Simulation summary

compound & symmetry & system & method & remark & result & experiment \\
\hline
Hf$_2$ZrSe$_4$Te$_2$ & #8 & at 8 GPa & HSE06+D3(BJ) & - & theoretical band gap 0.00 eV & - \\
Y$_2$CoPdC & #123 & +2% biaxial strain in the (001) plane & PBEsol+SOC & - & density of states within about 0.2 eV of the Fermi level 0.481 states/eV per atom & - \\
GeSi4C2 & R3m & +1% biaxial strain in the (0001) plane & r²SCAN & - & volume 14.6 Å³/atom & - \\
MgGa$_2$SiN$_4$ & #25 & - & PBEsol & - & shear modulus (Hill average) 97.10 GPa; Young's modulus (Hill average) 246.0 GPa; Poisson's ratio (Hill average) 0.267; longitudinal speed of sound in a polycrystal 8.106 km/s; transverse speed of sound in a polycrystal 4.572 km/s & - \\
NbSnS2Se2 & P-3m1 & - & vdW-DF-cx & - & theoretical band gap 0.00 eV & - \\
CuO2F & C2221 & - & rev-vdW-DF2 & - & density of states within about 0.2 eV of the Fermi level 0.169 states/eV per atom & - \\
Mn2CP2O2 & C2/m & - & HSE06 & - & theoretical band gap 0.00 eV & - \\
Cs$_2$Ca$_2$PAs & #99 & - & r²SCAN & - & energy of formation -1.02 eV/atom & - \\
RbVOBr$_4$ & #5 & - & r2SCAN+D3(BJ) & - & energy of formation -1.67 eV/atom & - \\
TaCu$_5$ & #12 & - & PBEsol & - & elastic Debye temperature 318.6 K & - \\
MnFeIr$_2$Co$_2$Ga$_2$ & #115 & - & PBEsol & - & net moment 1.13 μB/atom & - \\
K$_4$LiCuAsP & #8 & - & HSE06 & - & mean distance from the P site to its 2 nearest neighbours 2.318 Å & - \\
V$_4$TiSSe$_9$ & #156 & - & rVV10 & - & energy of formation -0.76 eV/atom & - \\
Cr$_3$Si & #225 & - & optB86b-vdW & - & elastic Debye temperature 534.6 K & Cr3Si (Pm-3n): Debye temperature = 439 K (film, from parallel-resistor fit to resistivity curve, Bloch-Grüneisen resistivity fit) \\
MnCu$_3$Zn$_4$ & #123 & -0.75% biaxial strain in the (100) plane & PBEsol+DMFT & - & largest lasting moment of a d shell in the paramagnet 2.620 μB; largest instantaneous moment of a d shell 2.980 μB & - \\
AgGa$_2$PSe$_2$ & #119 & - & r2SCAN+rVV10 & - & hole mass (harmonic mean over directions) 0.244 m_e & - \\
C$_5$H$_5$BrNO$_4$Re & #2 & at 1 GPa & rVV10 & - & lattice constant a 8.048 Å; lattice constant b 10.34 Å; lattice constant c 10.75 Å; density 3.440 g/cm³; mean distance to the nearest neighbour 1.343 Å; shortest distance from Br to its first shell of neighbours 1.901 Å & - \\
Fe$_5$Co$_2$Pd & #160 & - & EAM (force field) & without LO-TO splitting & top optical phonon 278 cm-1 & - \\
Mn$_5$Ga$_2$Ge & #119 & -1% biaxial strain in the (001) plane & r²SCAN & not the ground state & volume 13.9 Å³/atom & - \\
Nb3Si2 & P4/mbm & +1.6% biaxial strain in the (100) plane & PBEsol+SOC & - & density of states within about 0.2 eV of the Fermi level 0.684 states/eV per atom & - \\
Y$_2$NiGa & #123 & - & SG4 & - & density of states within about 0.2 eV of the Fermi level 0.630 states/eV per atom; mean Fermi velocity 3.901 10⁵ m/s & - \\
Mn2NbB4 & Immm & - & LDA & doubtful: it includes the strain energy of another functional's geometry & energy of formation -0.66 eV/atom & - \\
SiSe$_2$ & #164 & - & rVV10 & - & shear modulus (Hill average) 24.06 GPa; Young's modulus (Hill average) 60.04 GPa; energy relative to the C2221 structure 8.43 meV/atom; Poisson's ratio (Hill average) 0.248 & - \\
C$_4$H$_{10}$ & #14 & -3.6% biaxial strain in the (001) plane, other dimensions held & HSE06+D3 & doubtful: two programs disagree under rVV10 & mean electron mass 1.98 m_e & - \\
Ga$_2$TeS & #160 & - & r2SCAN+D3(BJ) & - & energy of formation -0.54 eV/atom & - \\
Cu$_2$ZnSiTe$_3$S & #7 & on the lattice of Cu2CdSiTe3S & HSE06 & - & mean distance to the nearest neighbour 2.413 Å; mean distance from the Zn site to its 4 nearest neighbours 2.675 Å & - \\
TaNb$_3$N$_4$ & #15 & - & LDA (VWN) & doubtful: it includes the strain energy of another functional's geometry & energy relative to the Pmm2 order -0.894 meV/atom & - \\
HfSiSe & #129 & -1% biaxial strain in the (100) plane & PET-OMat-S (machine-learned potential) & without LO-TO splitting & top optical phonon 328 cm-1 & - \\
Ba$_2$PdS & #74 & - & PBEsol & - & volume 32.2 Å³/atom & - \\
W$_2$Pt$_2$Se$_5$Te$_3$ & #156 & - & HSE06 & - & density of states within about 0.4 eV of the Fermi level 0.247 states/eV per atom & - \\
As$_4$GeS$_8$ & #216 & at 1.5 GPa & rSCAN & - & volume 22.0 Å³/atom & - \\
MoWS$_6$ & #99 & - & LAK & doubtful: it includes the strain energy of another functional's geometry & energy of formation -0.18 eV/atom & - \\